Computed values

Compound, Case, Theory, Remark, Static permittivity perpendicular to c (at fixed strain), Static permittivity along c (at fixed strain)
wurtzite GaN with Sr on 12.5% of the cation sites and Hf on 12.5% of the cation sites, "stress-free, one quasi-random Ga36Sr6Hf6N48 cell", DFT-LDA, not checked against measurements, 11.82, 13.26
wurtzite GaN with La on 4.17% of the cation sites, "stress-free, one quasi-random Ga46La2N48 cell", DFT-LDA, not checked against measurements, 10.56, 11.67
silicon-doped wurtzite Al0.75Sc0.25N (6.25% of the cation sites) with 2.08% compensating cation vacancies, "zero pressure, one Al32Sc12Si3N48 SQS", DFT-LDA, -, 9.62, 12.93
"Li and Sc co-doped wurtzite ZnO (4.17% and 4.17% of cation sites, respectively)", "zero pressure, one Zn44Li2Sc2O48 SQS", DFT (PBEsol), not checked against measurements, 9.62, 10.71
wz-GaN with a cation-site La concentration of 8.33%, "zero pressure, one Ga44La4N48 SQS", DFT (r2SCAN), not checked against measurements, 11.20, 12.54
wurtzite Zn0.67Mg0.33O with Be on 16.7% of the cation sites, "stress-free, one quasi-random Zn24Mg16Be8O48 cell", r2SCAN+rVV10, not checked against measurements, 7.47, 8.53
wz-Al0.75Sc0.25N with a cation-site Ga concentration of 16.7%, "(0001) film, εxx = εyy = +2%, single SQS cell (Al28Sc12Ga8N48)", DFT-LDA, not checked against measurements, 10.02, 14.01
"Li and Sc co-doped wurtzite ZnO (25% and 25% of cation sites, respectively)", "zero pressure, one Zn24Li12Sc12O48 SQS", DFT (r2SCAN), not checked against measurements, 8.97, 15.95